Calculated properties

Crystal & Space group & System & Method & Remark & Result \\
\hline
Sr2Cu2Zn intermetallic & #12 & - & BEEF-vdW & - & calculated VBM–CBM gap 0.00 eV \\
Sc5Ru4Rh intermetallic & #123 & (1 1 0)-oriented surface, 6.7 Å film & DFT (PBEsol) & - & workfunction 4.29 eV \\
GaAl3BAs5(1 0 0) surface & #44 & 7.7 Å film & HSEsol & doubtful: it includes the strain energy of another functional's geometry & surface energy σ 0.82 J/m2 \\
strontium silver oxide (SrAgO2) & #123 & - & DFT (r2SCAN) & - & density of states within about 0.4 eV of the Fermi energy 0.153 states/eV per atom; Hill-averaged shear modulus G_H 52.95 GPa; modulus of elasticity (Hill average) 136.1 GPa; elastic stiffness constant C11 277.4 GPa; elastic stiffness constant C12 113.9 GPa; elastic stiffness constant C13 28.51 GPa \\
sodium calcium silver bromide (NaCa2AgBr6) & #146 & - & hybrid DFT (HSE06) & - & calculated largest gap near E_F 4.592 eV; calculated HOMO-LUMO energy gap ΔE_HL 4.592 eV \\
TiNbO4 & Pmma & - & MACE-MPA-0 (machine-learned potential) & - & volume 18.5 Å³/atom \\
AgGaSeTe & #24 & substitutional arsenic on the tellurium site (As_Te), 1 in 8 & DFT (r2SCAN) & - & calculated largest gap near E_F 0.744 eV; calculated HOMO-LUMO energy gap ΔE_HL 0.000 eV \\
Ti3Ni4Bi4 intermetallic & #121 & - & DFT (r2SCAN) & - & volume 19.6 Å³/atom \\
Mn2CoSn intermetallic & #216 & substitutional chromium on the manganese site (Cr_Mn) (next to 4 Mn and 4 Sn), 1 in 16 & r²SCAN+rVV10 & doubtful: the run may have ended in a false, metastable or unconverged electronic or spin state & density of states within about 0.4 eV of the Fermi energy 0.376 states/eV per atom; spin polarisation of the electronic states near the Fermi level -2.77 %; total magnetization of the cell 71 μ_B; maximum local spin moment 3.915 μ_B \\
scandium aluminum vanadium oxide (ScAlV2O8) & #119 & - & AM05 & - & volume 11.0 Å³/atom \\
CsCl-type RhIn & Pm-3m & - & PBEsol+DMFT & - & highest long-lived on-site d-electron moment in the paramagnetic (PM) phase 0.095 μ_B; largest unscreened (instantaneous) d-shell local moment 1.143 μ_B \\
Sr4AuN2I & #166 & neutral strontium vacancy (V_Sr) (site 2 of 2), 32-atom cell & DFT-LDA & - & total magnetization of the cell 2 μ_B; maximum local spin moment 0.603 μ_B \\
Sc3Ir3Ge2Si & #157 & substitutional palladium on the iridium site (Pd_Ir), 1 in 9 & HSE03+SOC & - & density of states within about 0.4 eV of the Fermi energy 0.280 states/eV per atom \\
Hg3S2F2 & #199 & neutral mercury vacancy (V_Hg), 28-atom cell & DFT (PBEsol) & doubtful: the cell, or its vacuum, may be too small for this result & calculated largest gap near E_F 1.768 eV; calculated HOMO-LUMO energy gap ΔE_HL 1.768 eV \\
YRhNiB2C & #119 & neutral interstitial carbon (C_i), 30-atom cell, from the pure elements & DFT (PBEsol) & - & formation energy E_f 2.50 eV \\
MgBe2Se3 & Cc & (010) surface, 17.3 Å film & revTPSS & - & E_vac − E_CBM 3.06 eV \\